formula, system, method, remark, lower limit of log10 of the uptake rate on H-terminated Si over that on SiO2 (250 °C), lower limit of log10 of the uptake rate on H-terminated Si over that on SiO2 (400 °C), lower limit of log10 of the uptake rate on H-terminated Si over that on SiO2 (550 °C), upper limit of log10 of the uptake rate on H-terminated Si over that on SiO2 (250 °C), upper limit of log10 of the uptake rate on H-terminated Si over that on SiO2 (400 °C), upper limit of log10 of the uptake rate on H-terminated Si over that on SiO2 (550 °C)
H-terminated Si(100)-(2×1) (one H per dimer atom) vs. a-SiO2 (4.1 OH/nm²), "initial uptake of MoOCl4 with no inhibitor, gas-phase precursor at a pressure of 10 Pa", transition-state theory on optB88-vdW//r2SCAN+rVV10 (no better than guessing on published processes), "r2SCAN+rVV10 missed its lab check on sticking probabilities; first steps on ideal surfaces, not a film's selectivity; one patch of a glass that a learned potential made; the limits are for a further step that takes 1 s or no time; the slab has a lower form; this approach missed its lab check on selectivity; uptake on H-terminated Si is rough", -5.5, -4.7, -5.8, -2.7, -2.0, -1.5